When a B interstitial in diamond (carbon) (charge-neutral, 1 unpaired spin) is calculated with PBEsol (remark: from a small supercell, whose images affect the defect strongly), the separation between boron and its 4th closest neighboring carbon atom is 1.64 Å, the spring constant along the line from boron to the 4th closest carbon atom is 9.3 eV/Å², the separation between boron and its 5th closest neighboring carbon atom is 2.01 Å and the spring constant along the line from boron to the 5th closest carbon atom is 0.0 eV/Å².